Computed values

Q: What does r2SCAN give for YMoGe3 (P63/mmc)?
A: The colour CIELAB (L*) is 76, the colour CIELAB (a*) is -1, the colour CIELAB (b*) is -4 and the colour CIELAB (C*) is 4.

Q: What does r2SCAN give for RhAu2Zn8 (C2/m)?
A: The colour CIELAB (L*) is 87, the colour CIELAB (a*) is 0.00, the colour CIELAB (b*) is 12 and the colour CIELAB (C*) is 12.

Q: What does r2SCAN give for CaScIr (P4/nmm)?
A: The colour CIELAB (L*) is 69, the colour CIELAB (a*) is 19, the colour CIELAB (b*) is 1 and the colour CIELAB (C*) is 19.

Q: What does r2SCAN give for Ti4W2Si3C3 (C2/c)?
A: The colour CIELAB (L*) is 74, the colour CIELAB (a*) is 2, the colour CIELAB (b*) is 4 and the colour CIELAB (C*) is 4.

Q: What does r2SCAN give for Pd7AuSe2 (I4/mmm)?
A: The colour CIELAB (L*) is 81, the colour CIELAB (a*) is 1, the colour CIELAB (b*) is 2 and the colour CIELAB (C*) is 2.

Q: What does r2SCAN give for CaHfRh (P4/nmm)?
A: The colour CIELAB (L*) is 74, the colour CIELAB (a*) is 10, the colour CIELAB (b*) is 8 and the colour CIELAB (C*) is 13.

Task: estimate the r2SCAN result for Ca3Ag2Ge (P-3m1).
Answer: colour CIELAB (L*) 78, colour CIELAB (a*) 2, colour CIELAB (b*) 6 and colour CIELAB (C*) 6

Q: What does r2SCAN give for TiTaC2 (R-3m)?
A: The colour CIELAB (L*) is 63, the colour CIELAB (a*) is 2, the colour CIELAB (b*) is -8 and the colour CIELAB (C*) is 8.